Computed values

* Te on Mo's site in free-standing monolayer 2H-MoTe2: r2SCAN+rVV10+SOC (remark: such values missed their lab check) double donor level (+1/+2) above Ev -0.64 eV, double donor level (+1/+2) below Ec 1.68 eV, Fermi-level position of the +2/+1 charge-state transition, with the vacuum level as zero -5.59 eV, double acceptor level (−2/−1) above Ev 1.49 eV, double acceptor level (−2/−1) below Ec -0.45 eV, Fermi-level position of the -1/-2 charge-state transition, with the vacuum level as zero -3.45 eV
* Al_Ga accompanied by added F near the interface of an a-SiO2 layer on a-InGaZnO4 (model #2), 2.3 Å from interface 1 on the amorphous InGaZnO4 side: TASK (remark: one site in one model; the glass itself may hold the carrier; the passivant doesn't stay bonded at the defect; includes a wider rearrangement of the stack; its depth differs with its charge; the same calculation in HSE06 missed its lab check) (+1/-1) charge transition level above the a-InGaZnO4 VBM 0.08 eV
* 180°-twisted bilayer with a lower MoS2 layer on AbA sites and an upper WS2 layer on BaB sites, atomic planes listed from the bottom, A/B/C for anions, layers strained to share one in-plane unit cell: HSE06-D3(BJ) on r2SCAN+rVV10 geometries (remark: not checked against measurements) ΔV (top vacuum − bottom vacuum) 23.5 mV
* 4H-SiC(0001), with one OH on each top Si atom, reaction O-H* + MoO2Cl2 → O-MoOCl2(OH)*, 0.98 nm² cell: optB88-vdW//r2SCAN+rVV10 (remark: r2SCAN+rVV10 missed its lab check on barriers; a higher saddle may lie on the way; a lower path may exist; an unconfirmed saddle; on the hexagonally stacked one of this polytype's two terraces) transition-state energy relative to the adsorbed state 1.55 eV, saddle-point energy relative to the isolated reactants 1.07 eV
* gas-phase reaction In(iPr-fmd)3 + HF → InF(iPr-fmd)2 + HiPr-fmd, iPr-fmd: N,N'-diisopropylformamidinato: ωB97M(2)//PBE0-D3(BJ) (remark: not checked against measurements) heat of reaction at 298 K (ΔH, negative if exothermic) 9.8 kJ mol⁻¹
* clean (110)-oriented GaAs surface, reaction SiH4(g) → SiH3* + H* (dissociative adsorption; SiH3 goes to the As atom and H to the Ga atom) at two bonded surface atoms (bare Ga and bare As), surface supercell of 1.35 nm²: r2SCAN+rVV10 (remark: this method missed its lab check on barriers; a lower path may exist) forward reaction barrier from the adsorbed state 1.18 eV, energy of the transition state above the separated reactants 0.83 eV, energy barrier of the reverse step 1.51 eV, overall reaction barrier, maximum energy rise from any state to a subsequent state 1.18 eV
* α-cristobalite SiO2(101) with 2.4 OSiMe3 and 2.4 OH per nm², O atom (in O3; bonded to O, and to Si of the surface) of reacted O3 (turned into CH3O3 (with CH3 from the slab, on Si)), coverage 0.61 per nm²: PBEsol ΔSCF on r2SCAN+rVV10 geometries (remark: its lab check passed, but had no case like this; one of several forms of this termination; other products may be lower; less sure, as electrons probably drifted into a level that the hole pulls down) BE(O 1s) relative to E_vac of the surface prior to adsorption (single-line experimental calibration) 537.66 eV, binding energy offset of the oxygen 1s photoemission peak from the substrate's own peak 0.43 eV
* wurtzite GaN [P63mc], substitutional Pt on the Ga site: HSE06 zero-phonon transition energy for electron capture by the q = +1 defect 2.24 eV, Franck–Condon shift for electron capture at charge +1 0.56 eV, average phonon energy for electron capture in charge state +1 75 meV, S (Huang–Rhys, lower bound) for e⁻ capture at q = +1 7.5, classical nonradiative multiphonon (NMP) barrier for electron capture in charge state +1 1.25 eV, peak emission energy Eem for electron capture at charge +1 (if radiative) 1.68 eV
* the gas-phase dissociative ionization e⁻ + GeMeI3 → GeI3⁺ + CH3 + 2 e⁻: CCSD(T)//ωB97X-D3(BJ) (remark: not checked against measurements) thermochemical threshold at 0 K 10.56 eV
* gas-phase ion-pair formation e⁻ + Zr(OtBu)3 → Zr(OtBu)2⁺ + OtBu⁻ + e⁻: PBE0-D3(BJ)//ωB97X-D3(BJ) (remark: not checked against measurements) thermochemical threshold at 0 K 8.90 eV
* amorphous oxide of In and Ga in the atomic ratio 1:1, O atom (bonded to 1 In and 2 Ga; to 2 In and 2 Ga without the defect; 2.83 Å from the defect) at an O vacancy (charge 0; the missing O was bonded to 2 In and 1 Ga; nearest metals Ga at 1.5 Å, In at 1.7 Å, In at 2.7 Å, Ga at 3.1 Å and Ga at 3.2 Å): HSE06 on r2SCAN geometries (remark: such values missed their lab check; a learned potential made the glass) NQCC C_Q for ¹⁷O 4.66 MHz
* bare C54 TiSi2(001) surface, tetrakis(tert-butoxo)hafnium adsorbed, supercell area of 1.57 nm²: r2SCAN+rVV10 (remark: not checked against measurements; the slab has a lower form) adsorption energy for molecular (undissociated) adsorption, negative if favorable -3.54 eV
* amorphous InGaZnO4 of low density (5.53 g/cm³), O atom (bonded to 1 In, 1 Ga and 2 Zn; 3.03 Å from the defect) at an O vacancy (charge 0; the missing O was bonded to 2 In and 1 Ga; nearest metals In at 1.5 Å, Ga at 1.7 Å, In at 2.5 Å, Zn at 3.2 Å and In at 3.5 Å): r2SCAN (remark: not checked against measurements; a learned potential made the glass; with the core hole its sign may differ) initial-state O 1s binding energy relative to the average for oxygen in the defect-free film -0.26 eV, ΔEB(O 1s, initial state) with respect to the same site in the defect-free cell 0.11 eV
* a free-standing (100) film of 6 cation layers cut from antipolar orthorhombic (Pbca) Hf0.5Zr0.5O2, indexed on a 10.0 × 5.2 × 5.1 Å cell, Hf and Zr in alternate planes, with 2 × (O replaced by NH) on each face per 27 Å² cell: one-shot HSE06 on r2SCAN+rVV10 orbitals and geometries (remark: not checked against measurements; sensitive to the arrangement of H) shift in bulk-based ionization potential from the bare-slab value (averaged over both surfaces) -1.54 eV
* amorphous HfO2 with 6.7×10¹⁴ OH/cm², dichlorobis(cyclopentadienyl)hafnium adsorbed on a full inhibitor layer of (dimethylamino)trimethylsilane (bound by SiMe3(NMe2) + H* → SiC3H9* + C2H7N; 2.5 per nm²), supercell area of 1.19 nm²: optB88-vdW//r2SCAN+rVV10 (remark: not checked against measurements; one patch of a glass that a learned potential made) adsorption energy for molecular (undissociated) adsorption, negative if favorable -1.04 eV
* Mn substituting for Al at the Σ5 (310)[001] symmetric tilt grain boundary in CsCl-type IrAl, substituting on the most open Al site, one solute atom per 0.85 nm²: r2SCAN (remark: not checked against measurements) segregation energy from substitutional solution in the IrAl bulk (negative when the solute is bound) -0.06 eV
* molecular O2 trapped interstitially in an amorphous In/Ga/Zn oxide, In:Ga:Zn = 3:2:1, charge 0, as a triplet O2 molecule, with O bonded to Zn at 2.36 Å, and O bonded to no metal: r2SCAN (remark: a learned potential made the glass) length of the O-O bond 1.215 angstrom, highest harmonic vibrational frequency of the defect atoms (host fixed) 1497 cm-1, average partial charge of that oxygen from Bader analysis -0.08 e
* bare molybdenum(110), trimethylindium adsorbed on a full inhibitor layer of butanethiol (bound by BuSH → C4H9S* + ½ H2; 5.9 per nm²), less one molecule per cell,, supercell area of 1.54 nm²: r2SCAN+rVV10 (remark: not checked against measurements) adsorption energy for molecular (undissociated) adsorption, negative if favorable -0.40 eV
* O vacancy with added 2 F near the interface of Si4O5N2 on Si(001), 0.3 Å from interface 1 on the amorphous Si4O5N2 side: HSE06 (remark: one site in one model; not checked against measurements) energy change on passivation, with atoms exchanged with F2 molecules and the Fermi level at the centre of the silicon band gap (negative if energy is released) -8.24 eV, passivation reaction energy (negative if exothermic) from 2 HF, releasing H2 (Fermi level at mid-gap of Si) -2.43 eV
* distorted form of the adsorbate-free c-TaN(100) surface, surface Ta atom (bonded to 5 N, and to 2 C of the adsorbate; 0.6 Å below the adsorbate-free surface's top heavy atom) beside intact adsorbed aniline, coverage = 0.65/nm2: RPBE ΔSCF on r2SCAN+rVV10 geometries (remark: its lab check passed, but had no case like this; the thin slab distorts; the surface is metastable, as it has a lower form; the slab is probably too thin, so it may be 0.4 eV off) binding energy offset of the tantalum 4f7/2 photoemission peak from the substrate's own peak -0.24 eV
* Ge(110) surface covered with adsorbed hydrogen, reaction H* + H* → H2(g) (recombinative desorption) at two bonded surface atoms (Ge-H and Ge-H), surface supercell of 1.36 nm²: r2SCAN+rVV10 ZPVE correction to the activation barrier -0.11 eV, change in the reaction energy on including ZPE, with the products fully separated -0.14 eV
* gas-phase dissociation AlMe(NCO)⁺ → AlMe⁺ + NCO: ωB97M-V//ωB97X-D3(BJ) (remark: not checked against measurements) 0 K dissociation energy 4.67 eV
* gas-phase dissociative ionization e⁻ + YCl2(NEtMe) → YCl2 + NEtMe⁺ (rearranged) + 2 e⁻: r2SCAN-D4//ωB97X-D3(BJ) (remark: not checked against measurements) thermochemical threshold at 0 K 8.97 eV
* amorphous TiO2 with 4.1×10¹⁴ OH/cm², reaction O-[C6H11]* + Ru(EtCp)2 → O-Ru(EtCp)* + [C6H11]EtCp (Ru(EtCp)2 = bis(ethylcyclopentadienyl)ruthenium) at a full inhibitor layer of 3-hexyne (bound by hexyne + H* → C6H11*; 2.7 per nm²), A = 1.46 nm², P = 10 Pa: transition-state theory on rev-vdW-DF2//r2SCAN+rVV10 (remark: not checked against measurements; a higher saddle may lie on the way; an unconfirmed saddle; one patch of a glass that a learned potential made; with estimated vibrations) Arrhenius activation energy Ea with the adsorbed state as initial state, T = 250 °C 3.06 eV, base-10 logarithm of the unimolecular rate constant from the adsorbed state in s⁻¹ at 250 °C -16.8, log10 of the rate constant of the reverse reaction in s⁻¹ at 250 °C -2.7, log10 of the reactive uptake coefficient at 250 °C -30.5